Within r²SCAN, Li2CoAl2Si in P-3m1 is found to have a mean atomic volume of 12 Å³/atom.